First-principles data

* Rb2TeSOF4 (Cm): DFT-r2SCAN highest zone-center phonon frequency of the computed cell 811.9 1/cm, alloy formation enthalpy from the C2/m parent compounds Rb2TeO2F4 and Rb2TeS2F4 15.15 meV atom⁻¹
* MoO2F2 (Pmc2_1): rVV10 highest zone-center phonon frequency of the computed cell 976.8 1/cm
* Fr2BaSrF6 (Fm-3m): DFT-r2SCAN highest zone-center phonon frequency of the computed cell 430.1 1/cm
* ZnSe (P42/mnm): DFT-r2SCAN highest zone-center phonon frequency of the computed cell 228.6 1/cm
* CaBaH2O2At2 (Cm): DFT-HSE06 highest zone-center phonon frequency of the computed cell 3815 1/cm, alloy formation enthalpy from the C2/m parent compounds CaHOAt and BaHOAt 14.11 meV atom⁻¹
* CuNaKAs (Ama2): DFT (LDA) highest zone-center phonon frequency of the computed cell 302.4 1/cm
* CdFeTi4 (P4/mmm): SevenNet-0 (machine-learned potential) highest zone-center phonon frequency of the computed cell 255.9 1/cm
* CuLiAuPSe4 (I-4): optB88-vdW highest zone-center phonon frequency of the computed cell 391.9 1/cm
* Li2CoSnO4 (P2/m): DFT-r2SCAN highest zone-center phonon frequency of the computed cell 584.4 1/cm, largest on-site spin moment 2.621 Bohr magnetons
* Mo3SiGe5 (C2): DFT-r2SCAN highest zone-center phonon frequency of the computed cell 345.7 1/cm, alloy formation enthalpy from the P6222 parent compounds MoSi2 and MoGe2 15.69 meV atom⁻¹
* PbSe (I4/mmm): r2SCAN+rVV10 highest zone-center phonon frequency of the computed cell 134.5 1/cm
* LuNaCs2F6 (Fm-3m): DFT-PBEsol highest zone-center phonon frequency of the computed cell 475.5 1/cm